DFT results

4H-carborundum, Ti in an interstitial position, 4H stacking, Q = 0 e, electron spin 1, symmetry ≈ Cs | DD-PBE0 on HSE06 geometries (remark: the ground state is unsure) | summed spin population Σρ(C): 0.52 electrons | summed spin population Σρ(Si): 0.51 electrons | summed spin population Σρ(Ti): 0.97 electrons